Task: estimate the CCSD(T)//ωB97X-D3(BJ) result for the insertion reaction InF₃ + SiHCl → In(SiHClF)F₂ in the gas phase.
Answer: ΔrH(298 K) -321.2 kJ mol⁻¹

Q: What does r2SCAN on r2SCAN+rVV10 geometries give for 2H-MoTe₂ (P63/mmc) with a substitutional I_Te density of 5.4×10²⁰ cm⁻³ (2.08% of the Te sublattice) (bulk layered crystal, periodic array of neutral dopants, at the undoped r2SCAN+rVV10 lattice) (remark: the same calculation in HSE06 missed its lab check)?
A: The SOC-induced change in the optical effective mass (undoped host, rigid-band approximation, same electron concentration) is 2 %.

Q: What does r2SCAN+rVV10 give for the reaction Si-H + NH3 → Si-NH2 + H2 of one molecule with one Si-H bond in amorphous Si:H at 10 at.% H concentration (cell composition H₁₂Si₁₀₈) (at one 1.5 Å bond picked as typical, with the attacked Si bonded to H at 1.50, Si at 2.33, Si at 2.35 and Si at 2.48 Å, and the leaving H to 1 Si, in the product) (remark: a learned potential made the glass)?
A: The net Bader charge of the silicon atom under attack is 0.86 e and the partial charge (Bader) on the molecule's N is -1.61 e.

Task: estimate the r²SCAN result for the complex formed by N at the O position and Hf at the La position (N_O–Hf_La) in A-type lanthanum sesquioxide (charge -2, at a 4-fold site of O, C1 but nearly Cs symmetry, local vibrational mode: the 2nd highest of 2, mainly a stretch of Hf-N) (remark: its lab check passed, but had no case like this; may lie within the host's longitudinal optical band).
Answer: ν_harm 568 cm-1 and harmonic vibrational frequency with the defect's ¹⁴N replaced by ¹⁵N 564 cm-1

Task: estimate the HSE result for the complex formed by an interstitial H atom and Fe at the Ga position (Hᵢ–Fe_Ga) in β-gallium sesquioxide in C2/m, #12 (on the Ga site with 6 O neighbours at a mean 2.00 Å, net spin 4 μB at charge +2 and 5 μB at charge +1) (remark: the pair isn't bound at some charges; the host also self-traps holes; from an extrapolated curve; such barriers missed their lab check, and real ones can be far lower).
Answer: Eb (Marcus), hole capture, q = +1 0.14 eV

Q: What does harmonic transition-state theory on optB88-vdW//rev-vdW-DF2 give for HCOOH(ads) → COOH(ads) + H(ads) on Ir(211) at a F precoverage of 12.8 nm⁻² (1.09 nm² cell) (remark: the same calculation in rev-vdW-DF2 missed its lab check on clean surfaces' barriers; the layer rearranges into a higher form than its reference, and a lower one may exist; any barrier to entering the layer is left out)?
A: The log10 of the reactive sticking coefficient at 300 °C, neglecting site blocking by the layer is -6.6.

Q: What does r²SCAN give for a Zn atom (bonded to 4 O; 3.09 Å from the defect) at interstitial H (charge -1; as H on metal; nearest metals Zn at 1.6 Å, Ga at 1.8 Å, Ga at 2.9 Å, Zn at 3.1 Å and Zn at 3.2 Å) in amorphous ternary oxide containing gallium and zinc in a mole ratio of 2 to 1 (remark: such values missed their lab check; a learned potential made the glass; usually not the lowest form at this charge; the sign means little, as η is near 1)?
A: The C_Q(⁶⁷Zn) is -18.9 MHz and the η (EFG) is 1.

Task: estimate the LAK ΔSCF on r2SCAN geometries result for an In atom (with a share of the trapped electrons; neighbours O at 2.10, 2.16, 2.18 and 2.20 Å; nearest metal Zn at 3.10 Å; 1.94 Å from the defect) at an O vacancy (charge 0; the missing O was bonded to 3 In and 1 Zn; nearest metals Zn at 1.9 Å, In at 1.9 Å, In at 2.1 Å, In at 2.3 Å and Ga at 3.3 Å) in amorphous multicomponent oxide with In, Ga and Zn cations in a mole ratio of 2:1:3 (remark: not checked against measurements; a learned potential made the glass).
Answer: In 3d chemical shift in binding energy, referenced to the average of all In sites in the defect-free film -0.36 eV

Q: What does r2SCAN-D4/SMD//B3LYP-D4 with no outer waters give for the aqueous conversion of [Y(C2H4NO2)2(H2O)4]⁺ (dodecahedral, singlet, ligand bound by 2 amine N and 2 carboxyl O) to [Y(C2H4NO2)(C2H5NO2)(OH)(H2O)4]⁺ (square antiprismatic, singlet, ligand bound by 1 amine N and 2 carboxyl O, protonated at amine N) (balanced by liquid water; ligand, in any protonation state: glycinate) (remark: not checked against measurements)?
A: The ΔG° at 25 °C is 6.9 kJ mol⁻¹.

Q: What does r²SCAN give for polar orthorhombic Hf₀.₅Zr₀.₅O₂ (space group Pca2_1) with 6.25% of the cations replaced by Mg and 12.5% by Nb (stress-free, one quasi-random Hf13Zr13Nb4Mg2O64 cell, single domain, axis 1 the long one and 3 along the polarization as counted from fluorite) (remark: not checked against measurements)?
A: The piezoelectric tensor component e33 is -1.52 C m⁻², the piezoelectric tensor component e31 is -2.73 C m⁻², the piezoelectric tensor component e32 is -1.91 C m⁻², the piezoelectric tensor component e15 is -0.38 C m⁻² and the piezoelectric tensor component e24 is 0.70 C m⁻².

Task: estimate the HISS result for the complex formed by a C vacancy and substitutional Sn (Vac_C–Sn_C) in diamond (carbon) (net spin 1 μB at charge -1 and 0 μB at charge -2) (remark: such values missed their lab check).
Answer: free-to-bound emission linewidth at 0 K (electron capture in charge state -1) 0.16 eV and emission FWHM at 0 K for hole capture in charge state -2 0.15 eV

Task: estimate the LAK on r2SCAN geometries result for an O atom (bonded to 2 Ga and 1 Zn; 3.78 Å from the defect) at an O vacancy with one H 2.6 Å away (charge -1; as H on metal; the missing O was bonded to 3 In; the metals nearest to the vacant site are In at 1.5 Å, In at 2.0 Å, In at 2.3 Å, Ga at 3.1 Å and Zn at 3.2 Å) in amorphous In-Ga-Zn oxide (In:Ga:Zn = 2:3:1) (remark: such values missed their lab check; a learned potential made the glass; metals trap two of the electrons, and in HSE06 such forms are almost never as stable as charge +1).
Answer: C_Q(¹⁷O) 4.14 MHz

Q: What does r²SCAN give for the complex formed by an interstitial F atom and substitutional C (Fᵢ–C_Ge) in Ge (germanium) (at the measured lattice, charge -1, C2v symmetry, local vibrational mode: the 2nd highest of 3) (remark: the cell may be too small)?
A: The harmonic isotopic shift Δν relative to ¹²C on ¹³C labeling of the defect's C atom is -19.3 cm-1.

Q: What does RPBE//r2SCAN+rVV10 give for the reaction O-H* + InMe2Cl → O-InMeCl* + CH4 (first ligand exchange) on hydroxylated bixbyite In2O3(111), with 3.4 bridging OH per nm² (1.78 nm² cell) (remark: r2SCAN+rVV10 missed its lab check on barriers; a higher saddle may lie on the way)?
A: The barrier height referenced to the adsorbed state is 0.95 eV, the transition state energy with respect to the isolated reactants is 0.39 eV and the reverse activation energy from the adsorbed products is 1.73 eV.

Task: estimate the RPBE on rescaled rev-vdW-DF2 geometries result for C/W(100) (1.2 C atoms/nm², most stable site) (remark: the same calculation in rev-vdW-DF2 missed its lab check on pure metals).
Answer: C adsorption energy relative to gas-phase CH₄ − 2 H₂ (negative = exothermic) 0.08 eV

Task: estimate the r²SCAN result for an added Ga atom in TiSi (titanium monosilicide) in Pnma, #62 (having taken the site of one Si, which it pushed off).
Answer: Bader charge on Ga -0.64 e, Ga site moment, m(Ga) 0 μ_B, Ω_rel 20.3 Å3, shortest Ga-Si interatomic distance 2.35 Å and shortest Ga-Ti interatomic distance 2.59 Å

Task: estimate the PBE0-D4//rev-vdW-DF2 result for solid In(iPr-guan)2Cl (molecular crystal, space group P21/c, 4 formula units per primitive cell, hypothetical packing copied from the Al analogue) (remark: the same calculation in rev-vdW-DF2 missed its lab check on differences between like compounds).
Answer: static sublimation energy without vibrational contributions 116.8 kJ mol⁻¹, sublimation enthalpy at 298 K from the static energy with a −2RT correction 111.8 kJ mol⁻¹ and D4 vdW part of the vibrationless sublimation energy 127.7 kJ mol⁻¹

Q: What does ωB97M-V/SMD//B3LYP-D4 give for the first TS for cleaving the Si-N bond of a Si(OH)F₂-NHSiH₃ silicon nitride cluster with HF in the presence of H₃PO₄, in aqueous solution (3 further explicit waters, etchant at 1 mol/L, its parts already together, associative path; at this point: Si-F forms)?
A: The Wiberg bond index (WBI) for the Si-N bond to the departing group is 0.76, the IAO charge on the central Si atom is 1.98 e, the intrinsic atomic orbital (IAO) charge of the departing nitrogen is -1.18 e and the Wiberg index for the partially formed Si-F bond is 0.16.

Task: estimate the G0W0@ωB97X-D3(BJ)//ωB97X-D3(BJ) result for gaseous InF3(OMe2) (name: (dimethyl ether)trifluoroindium) (remark: not checked against measurements).
Answer: ionization energy of occupied level 8, counted from the highest, degenerate levels grouped 15.8 eV, ionization energy of occupied level 9, counted from the highest, degenerate levels grouped 18.0 eV, ionization energy of occupied level 10, counted from the highest, degenerate levels grouped 18.0 eV, ionization energy of occupied level 11, counted from the highest, degenerate levels grouped 18.5 eV, ionization energy of occupied level 12, counted from the highest, degenerate levels grouped 22.9 eV and ionization energy of occupied level 13, counted from the highest, degenerate levels grouped 25.3 eV

Q: What does HSE give for the complex formed by Si at the Y position and N at the O position (Si_Y–N_O) in bixbyite yttrium sesquioxide (charge +3, spin 1/2, on the Y site with 6 O at a mean 2.28 Å, about C1 symmetry, nucleus: O with 1 Si at 1.66 Å and 3 Y at 2.35 to 2.59 Å, 2.61 Å from the atom with the most spin)?
A: The ¹⁷O principal hyperfine coupling constant (smallest in magnitude) is -1.17 MHz, the oxygen-17 hyperfine interaction tensor eigenvalue with the middle absolute value is -1.47 MHz, the ¹⁷O A-tensor eigenvalue of largest magnitude is -11.1 MHz and the A_iso^core(¹⁷O) is 2.42 MHz.

Q: What does r2SCAN+rVV10 give for a surface Pt atom (bonded to H and 9 Pt; level with the adsorbate-free surface's top heavy atom; one of 3 alike) beside the adsorbed product of the step Et* → CH2=CH2* + H* (earlier: Et is adsorbed alone) on bare Pt(111) (coverage 0.94 per nm²) (remark: the program warned about the relaxation's electronic state; the product may have lower forms)?
A: The length of the Pt–H bond is 1.85 Å, the lower end of the Pt–Pt bond-length range is 2.74 Å and the maximum Pt–Pt bond length is 2.85 Å.

Q: What does LAK on r2SCAN geometries give for a Zn atom (bonded to 4 O at 1.90 to 2.08 Å) in amorphous ternary oxide containing indium and zinc in a mole ratio of 1 to 2 (defect-free, quenched sample 7) (remark: such values missed their lab check; a learned potential made the glass)?
A: The C_Q(⁶⁷Zn) is 39.4 MHz.

Q: What does optB88-vdW//rev-vdW-DF2 give for the reaction Mo(CH2CHCH2)Cp(CO)2* → Mo(cyclo[CCHCHCHCH])(CH2CHCH2)(CO)2* + H* on Mo(321) precovered with 10.8 H per nm² (1.67 nm² cell) (remark: the same calculation in rev-vdW-DF2 missed its lab check on clean surfaces' barriers; the barrier may be too high, as the path starts above the reactants' lowest state; the barrier may be too low, as DFT didn't follow the whole path; the clean surface was searched harder than the layer)?
A: The transition-state destabilisation relative to the clean surface, both energies referenced to the gas (positive = less stable) is 2.55 eV.

Task: estimate the PBE0-D3(BJ)/SMD//B3LYP-D4 result for the acid hydrolysis of the Si-O bond in SiH₃-OH by aqueous H₃O⁺ (3 further explicit waters, etchant at 1 mol/L, associative path) (remark: this method missed its lab check; in ωB97M-V/SMD it lies below a neighboring minimum, so is no barrier from that side; probably too high, as the hydronium must stay beside the bond).
Answer: ΔG at 25 °C from the separated reactants to the first transition state (Si–O bond formation with hydrogen transfer) 36.5 kJ mol⁻¹ and free-energy change from the separated reactants to the second transition state (Si–O bond scission accompanied by hydrogen transfer) at 25 °C 42.5 kJ mol⁻¹

Task: estimate the harmonic transition-state theory on RPBE//rev-vdW-DF2 result for the reaction H2* → 2 H* on Ru(0001) precovered with 5.9 C2H5 per nm² (1.02 nm² cell) (remark: no saddle, as the path falls straight to the products).
Answer: log10 of the reverse rate coefficient in s⁻¹ per surface site at 300 °C, for unit coverages of the reacting species 4.6

Task: estimate the r2SCAN on HSE06 geometries result for the complex formed by Sc at the Ga position and Ca at the Ga position (Sc_Ga–Ca_Ga) in GaN (gallium mononitride) (charge 0, spin 1/2, about C1 symmetry, nucleus: Ca with 4 N at 2.19 to 2.25 Å, part of the defect, 2.25 Å from the atom with the most spin).
Answer: quadrupole coupling constant e²qQ/h of ⁴³Ca -2.66 MHz and site spin magnetisation (Voronoi-cell integration) 0.038 electrons

Task: estimate the transition-state theory on rev-vdW-DF2//r2SCAN+rVV10 result for the reaction Si-H* + ZnEt2 → Si-ZnEt* + C2H6 (ligand exchange on a hydrogen-ended surface) on H-saturated 4H-SiC(0001) surface, one H per top Si (0.98 nm² cell) (remark: not checked against measurements; on the hexagonally stacked one of this polytype's two terraces).
Answer: decadic logarithm of the rate of passage over the barrier (s⁻¹ per empty site) starting from gas at 1 Torr and 100 °C -16.4, decadic logarithm of the rate of passage over the barrier (s⁻¹ per empty site) starting from gas at 1 Torr and 200 °C -12.7, decadic logarithm of the rate of passage over the barrier (s⁻¹ per empty site) starting from gas at 1 Torr and 300 °C -10.2, decadic logarithm of the rate of passage over the barrier (s⁻¹ per empty site) starting from gas at 1 Torr and 400 °C -8.4, lg(k/s⁻¹) for passage over the barrier from the adsorbed state at 100 °C -9.4 and lg(k/s⁻¹) for passage over the barrier from the adsorbed state at 200 °C -4.7

Task: estimate the r2SCAN ΔSCF result for an O atom (neighbours Zn at 2.09 Å (which has 4 O), In at 2.13 Å (6 O), In at 2.15 Å (5 O), In at 2.23 Å (6 O); 3.03 Å from the defect) at interstitial H (charge -1; as H on metal; nearest metals Zn at 1.7 Å, In at 2.0 Å, Ga at 3.0 Å, In at 3.3 Å and Zn at 3.4 Å) in amorphous In-Ga-Zn oxide (In:Ga:Zn = 3:2:1) (remark: not checked against measurements; a learned potential made the glass; usually not the lowest form at this charge; includes a lasting rearrangement of the glass; without the cell's charged background, about 0.2 eV higher per unit of positive charge).
Answer: O 1s chemical shift in binding energy, referenced to the average of all O sites in the defect-free film -0.69 eV

Task: estimate the r²SCAN result for GaAlAs2 (P-4m2) with Cd on 3.12% of the Ga sites (3.4×10²⁰ cm⁻³) (ordered alloy, periodic array of neutral dopants, at the undoped r2SCAN lattice) (remark: not checked against measurements).
Answer: average linear lattice strain if the cell were allowed to relax 0.106 %, relative c-axis expansion expected on cell optimization 0.119 %, relative linear expansion perpendicular to c expected on cell optimization 0.099 %, linear lattice dilation per unit dopant density 3.10 Å3 and calculated change in Eg due only to the lattice strain from the dopants -0.011 eV

Q: What does r2SCAN+rVV10 give for perovskite-phase CaTiO₃ with Zn occupying 1 of the Ti sites and La occupying 2 of the Ca sites in 8 formula units (lowest arrangement found, stress-free, space group P1) (remark: not checked against measurements)?
A: The average length of the bonds to calcium is 2.481 Å, the smallest nearest-neighbor distance around Ca is 2.310 Å, the effective number of nearest neighbors around Ca is 7.5, the maximum displacement d_max of Ca from its ideal site is 0.32 Å, the average length of the bonds to lanthanum is 2.532 Å and the smallest nearest-neighbor distance around La is 2.317 Å.

Q: What does RPBE//r2SCAN+rVV10 give for the etch step HBr(g) → Br (on 1 Zr) + H (on 1 O), with the surface's Zr-F and Zr-F formed, and O-Zr and Zr-F parted (HBr splitting its H-Br bond, starting over Zr and O) on fluorinated (1̄11) surface of monoclinic ZrO₂ (18.0 F per nm²) (1.33 nm² cell) (remark: not checked against measurements; a higher saddle may lie on the way; a lower path may exist; the saddle covers only a later part of the step; the surface is metastable, as it has a lower form)?
A: The E_act (adsorbed reactants → TS) is 1.14 eV, the barrier height relative to the separated reactants is 1.39 eV and the overall barrier height (largest energy of any state relative to any preceding state) is 1.46 eV.

Q: What does GGA-PBEsol give for the band of the O-H stretch of weakly hydrogen-bonded OH bonded to Si (the higher in wavenumber of 2 such; 2 modes per cell) at the reacting site before the step O-H* + RuCp2 → O-Ru(C5H5)* + CpH on α-cristobalite SiO2(101) with 4.9 single silanols per nm² (1.6 nm² cell)?
A: The d_avg of the bonds involved in the stretching mode is 0.979 Å.